We ran r2SCAN+U+rVV10 fit to orders, mean field on TiVCl4 (space group P2/c, No. 13) (transition: Néel) and found that its Néel temperature in the mean-field approximation from a fit to the energies of magnetic configurations is 607 K.
When KSrTiOsO6 (space group Fddd, No. 70) (transition: Néel) is calculated with r2SCAN+U fit to orders, the Néel temperature in the mean-field approximation from a fit to the energies of magnetic configurations is 397 K, the paramagnetic Curie temperature θp by total-energy mapping of magnetic orders is -1078 K and the width of the magnon spectrum from mapping the energies of magnetic orders onto a spin model is 104 meV.
When NaFeO2 (space group Pna21) (transition: Néel) is calculated with r2SCAN+rVV10 fit to orders, mean field, the Néel temperature in the mean-field approximation from a fit to the energies of magnetic configurations is 1687 K.
When SrMnPF (space group P4/nmm, No. 129) (transition: Néel) is calculated with r2SCAN fit to orders, mean field, the Néel temperature in the mean-field approximation from a fit to the energies of magnetic configurations is 1655 K.